NaCl-type ZnO with Cd substituting 4.17% of the cations, stress-free, one quasi-random Zn46Cd2O48 cell
functional: r²SCAN
remark: not checked against measurements
unit-cell dimension a: 4.288 Å

[Sb(C5H7O2)(OH)2] species in an aqueous medium, seesaw, singlet, ligand bound by 2 carbonyl O; ligand, in any protonation state: acetylacetonate
functional: B3LYP-D4/C-PCM with no outer waters
largest harmonic wavenumber: 3769 1/cm

Zr(NMe2)4 adsorbed on bare Ir(111), coverage 0.98 per nm², intact
functional: rev-vdW-DF2
remark: the same calculation in r2SCAN+rVV10 missed its lab check
ΔE_ads (negative means binding): -3.51 eV

ZnInGaO4 in R3m, Nb_Ga center, ordered model, charge +2, no free-carrier scattering, 1e20 defects/cm³, 300 K, relaxation-time approximation
functional: HSE06 (partly with r2SCAN force constants) + T-matrix and Boltzmann transport
remark: the same calculation in r2SCAN missed its lab check on dopants that give free carriers; the defect's scattering is probably a little low; the real, disordered material conducts heat much less well
phonon frequency f_50 at 50% of the accumulated κ_ph: 1.7 THz
phonon MFP at 50% thermal conductivity accumulation: 200 nm

CH2N adsorbed on the Al-terminated Al3Ta(110) surface
functional: rev-vdW-DF2
shortest C-Ta distance (adsorbate C, surface Ta): 2.46 Å
shortest N-Al distance (adsorbate N, surface Al): 1.88 Å
shortest N-Ta distance (adsorbate N, surface Ta): 2.34 Å
adsorbate C–H bond length: 1.10 Å
adsorbate C–N bond length: 1.39 Å

gas-phase ligand-exchange reaction MoO2Cl2 + Si2H6 → MoH(O)2Cl + SiH3SiH2Cl
functional: transition-state theory with Eckart tunneling on PW6B95-D3(BJ)//ωB97X-D3(BJ)
remark: not checked against measurements
log₁₀ of the rate coefficient in cm³ molecule⁻¹ s⁻¹ at 100 °C in the high-pressure limit: -29.0
log₁₀ of the rate coefficient in cm³ molecule⁻¹ s⁻¹ at 200 °C in the high-pressure limit: -25.9
log₁₀ of the rate coefficient in cm³ molecule⁻¹ s⁻¹ at 300 °C in the high-pressure limit: -23.9
log₁₀ of the rate coefficient in cm³ molecule⁻¹ s⁻¹ at 400 °C in the high-pressure limit: -22.4

wurtzite-structure AlN containing 12.5 at.% beryllium and 12.5 at.% germanium relative to total cations, stress-free, one quasi-random Al36Be6Ge6N48 cell
functional: r2SCAN+rVV10
mean basal-plane Born effective charge of Al (⊥ c): 2.55 e
mean Born effective charge of aluminum parallel to the c axis: 2.71 e
mean basal-plane Born effective charge of Ge (⊥ c): 3.02 e
mean Born effective charge of germanium parallel to the c axis: 3.25 e
mean basal-plane Born effective charge of Be (⊥ c): 1.79 e
mean Born effective charge of beryllium parallel to the c axis: 1.85 e

zinc-blende GeSi, Ag_Ge center
functional: r²SCAN
no. of unpaired electrons for defect charge 0: 1
no. of unpaired electrons for defect charge -1: 0.0
no. of unpaired electrons for defect charge -2: 1
local magnetic moment on the Ag atom in charge state 0, within its PAW sphere: 0.12 μB
local magnetic moment on the Ag atom in charge state -2, within its PAW sphere: 0.12 μB

gas-phase protolysis Ni(CH2CHCH2)Cp + N2H4 → Ni(CH2CHCH2)(NH2NH) + CpH
functional: ωB97M-V//ωB97X-D3(BJ)
remark: this method missed its lab check on activation energies
298 K activation enthalpy for the singlet channel measured from the separated-reactant asymptote: 107.4 kJ mol⁻¹

amorphous Si3N4, surface groups: 4.3 NH2/nm² + 4.3 NH/nm², reaction Ru(chd)(CO)3 → Ru(chd)(CO)2* + CO (Ru(chd)(CO)3 = tricarbonyl(1,3-cyclohexadiene)ruthenium) at a full inhibitor layer of butanal (bound by butanal → C4H8O*; 0.9 per nm²), 1.16 nm² cell, gas at 10 Pa
functional: transition-state theory on r2SCAN+rVV10
remark: not checked against measurements; its edge-sharing tetrahedra may be unusually reactive; one patch of a glass that a learned potential made; the slab has a lower form; with estimated vibrations
Arrhenius activation energy of the gaseous product's desorption step, 250 °C: 0.14 eV
log10 of the product desorption prefactor in s⁻¹ (250 °C): 14.0
log10 of the rate coefficient for desorption of the gaseous product in s⁻¹ at 250 °C: 12.7

ScNi2Si2 in I4/mmm
functional: HSE06
remark: not checked against measurements
spin-summed Fermi surface area: 33.5 Å⁻²
mean Fermi velocity v_F: 6.51 ×10⁵ m/s
g(E_F), electronic density of states per atom at the Fermi level: 0.491 states/(eV atom)

diamond-cubic Ge in Fd-3m, W on Ge's site, neutral, 2 unpaired electrons
functional: HSE06
remark: from a small supercell, whose images affect the defect strongly
W self-force constant (same in all directions): 15.7 eV/Å²

Na on In's site in free-standing monolayer InSe
functional: HSE06
remark: the same atoms are lower as another defect; such values missed their lab check
trap level E_t − E_v (-/0): 1.49 eV
trap depth E_c − E_t (-/0): 0.78 eV
defect level ε(0/-1) with respect to the vacuum level: -4.94 eV

an isolated pair of neutral Tc and Tl atoms, lowest electronic state found, relative to the separate atoms
functional: scalar-relativistic ωB97M-V
remark: not checked against measurements
energy relative to the separated atoms at R = 0.9 Å: 453.7 eV
energy relative to the separated atoms at R = 1 Å: 284.4 eV

FeSi-type RuSi, I_Si center
functional: r²SCAN
no. of unpaired electrons for defect charge +3: 0.0
no. of unpaired electrons for defect charge +2: 1
local magnetic moment on the I atom in charge state +2, within its PAW sphere: 0.01 μB

a Ge dangling bond (backed by two Si and one Ge) near the interface of SiO2 on relaxed Si0.5Ge0.5(001), 0.9 Å into the Si0.5Ge0.5 from interface 1, total charge 0, reaction: Ge• + H2O → Ge-OH + H
functional: r²SCAN
remark: one path at one site in one model; the released atom ends up bonded, not free; the products have a lower arrangement; not checked against measurements
reverse activation energy: 0.44 eV
reaction energy: 0.49 eV